{"formula": "SnSc4N3", "sg": "P63/mmc, #194", "xc": "r2SCAN", "reflectivity at 450 nm [%]": 34, "reflectivity at 550 nm [%]": 35, "reflectivity at 633 nm [%]": 43, "reflectivity at 650 nm [%]": 46}
{"formula": "GaRu3Sc4", "sg": "R-3m, #166", "xc": "r2SCAN", "reflectivity at 450 nm [%]": 41, "reflectivity at 550 nm [%]": 41, "reflectivity at 633 nm [%]": 50, "reflectivity at 650 nm [%]": 51}
{"formula": "InAu4Ti3", "sg": "P4/mmm, #123", "xc": "r2SCAN", "reflectivity at 450 nm [%]": 45, "reflectivity at 550 nm [%]": 51, "reflectivity at 633 nm [%]": 56, "reflectivity at 650 nm [%]": 56}
{"formula": "Sr2Zn4InAl3", "sg": "P-4m2", "xc": "r2SCAN", "reflectivity at 450 nm [%]": 53, "reflectivity at 550 nm [%]": 58, "reflectivity at 633 nm [%]": 53, "reflectivity at 650 nm [%]": 51}